DFT results

Task: estimate the PET-OMAD-S (machine-learned potential) result for cubic Au7Ge [Fm-3m] (remark: without LO-TO splitting).
Answer: highest Γ-point phonon frequency 150 cm-1

Q: What does DFT-PBEsol give for orthorhombic BCu2GaSe4 [Ama2]?
A: The heat of formation is -0.25 eV per atom.

Task: estimate the MS2 result for tetragonal Hf4N4Ti [I4/m].
Answer: DOS within ~0.2 eV of E_F 0.442 states/eV per atom

Q: What does DFT (LDA) give for cubic Cs2O6RbRh [Fm-3m] (remark: doubtful: the average over energy may be far from the value at the Fermi level itself, and can even change the other way)?
A: The DOS within ~0.2 eV of E_F is 1.531 states/eV per atom.

Q: What does DFT (r2SCAN) give for trigonal ordered Mg0.5Zn1.5RhSi [P3m1]?
A: The volume is 14.9 Å^3/atom.

Q: What does DFT (r2SCAN) give for orthorhombic GeN2Zn [Pna2_1] (+2.25% uniaxial strain along [100])?
A: The calculated electronic band gap is 2.20 eV.
As measured, GeN2Zn (Pna21) has a band gap of 3.4 eV (vapor-liquid-solid grown, photoluminescence).

Q: What does PBEsol+DMFT give for monoclinic Mg2O3V [C2/m]?
A: The calculated electronic band gap is 2.77 eV.

Task: estimate the DFT-PBEsol result for triclinic AsN3O2Si4 [P1] (P1 order with 46% unlike pairs).
Answer: E − E(P1 order, 54% unlike pairs) 0.000 meV per atom

Q: What does DFT-PBEsol give for hexagonal CFKO3Sr [P-6m2] (-3% biaxial strain in the (0001) plane, other dimensions held) (remark: without LO-TO splitting)?
A: The highest Γ-point phonon frequency is 1453 cm-1.

Q: What does PBEsol+SOC give for monoclinic C5H13Cl3N2Mn [P2_1]?
A: The magnetic moment is 0.21 μB/atom.

Task: estimate the DFT-PBEsol result for ZrTiO4 [P21] (+1.12% shear strain between [010] and [001]).
Answer: elastic strain energy 0.343 meV per atom and shear stress 0.965 GPa

Task: estimate the DFT (LDA) result for monoclinic Al3N6Sc2Y [Cm] (remark: doubtful: it includes the strain energy of another functional's geometry).
Answer: heat of formation -1.95 eV per atom